1. hexagonal GeSb4Te7 [P-3m1], Cu substituting for Sb (site 1 of 2), 8.33% Cu: OFR2 calculated widest gap in the density of states around EF 0.481 eV, calculated HOMO-LUMO gap 0.000 eV; vs expt.: GeSb4Te7 (amorphous): optical gap 0.5 eV (film, optical transmission)